Computed values

r2SCAN gives VCoIrGa (F-43m, No. 216) an elastic constant (C11) of 283 GPa, an elastic constant (C12) of 203 GPa and an elastic constant (C44) of 137 GPa.
r2SCAN gives Zr5TaGe4 (P4/m, No. 83) an elastic constant (C11) of 278 GPa, an elastic constant (C12) of 76.0 GPa, an elastic constant (C13) of 91.5 GPa, an elastic constant (C33) of 210 GPa, an elastic constant (C44) of 106 GPa and an elastic constant (C66) of 81.5 GPa.
r²SCAN+rVV10 gives BaCuPS4 (I-4, No. 82) an elastic constant (C11) of 70.2 GPa, an elastic constant (C12) of 28.6 GPa, an elastic constant (C13) of 33.0 GPa, an elastic constant (C33) of 34.4 GPa, an elastic constant (C44) of 9.1 GPa and an elastic constant (C66) of 16.5 GPa.
r²SCAN+U predicts that SrV(PO4)2 (C2/m, No. 12) has an elastic constant (C46) of -15.0 GPa.